Calculated properties

Calculations on N on O's site next to Si on In's site in bixbyite In2O3 (Ia-3) (charge +3, spin 1/2, on the In site with 6 O at a mean 2.19 Å, about C1 symmetry, nucleus: In with 5 O at 2.12 to 2.15 Å, 3.0 Å from the atom with the most spin) with r2SCAN on HSE06 geometries (remark: the isotropic part lacks core polarization) yield an isotropic part of the ¹¹⁵In hyperfine interaction of -19.0 MHz and an axial component of the ¹¹⁵In hyperfine tensor, (A∥ − a_iso)/2 of 0.61 MHz.